| Crystal | Case | Functional | Remark | log₁₀ of the reaction probability per gas-surface collision at 300 °C, without blocking by the layer |
|---|---|---|---|---|
| step Ru(acac)2(CO)2* → Ru(acac)(CO)2* + acac* on an Ru(10-15) slab carrying 4.1 preadsorbed CH3 per nm² | 1.69 nm² cell, acac: acetylacetonate | harmonic transition-state theory on r2SCAN+rVV10//rev-vdW-DF2 | the same calculation in rev-vdW-DF2 missed its lab check on clean surfaces' barriers; any barrier to entering the layer is left out; DFT didn't follow the whole path; may be too fast, as any rise to the separated fragments isn't counted | 0.0 |